Task: estimate the PET-MAD-S 1.6 (machine-learned potential) result for BeCu2ZrS4 in P1.
Answer: bulk modulus B0 85 GPa

Task: estimate the LDA result for zinc monoxide in P3m1.
Answer: orientationally averaged effective hole mass (harmonic average) 0.433 m₀
In experiments on ZnO (wurtzite, P63mc), the hole mass is 0.59 m_e (single value).